trigonal In3Au2Co2Sb3 (P3m1); PBEsol+DMFT; largest long-lived d-shell local moment in the paramagnetic state: 0.205 μ_B; largest instantaneous d-shell magnetic moment: 1.381 μ_B; ratio of the quasiparticle effective mass to the band mass: 1.239
D03-ordered triiron aluminide, +1% biaxial strain in the (111) plane; PBEsol+DMFT; largest long-lived d-shell local moment in the paramagnetic state: 2.230 μ_B; largest instantaneous d-shell magnetic moment: 2.553 μ_B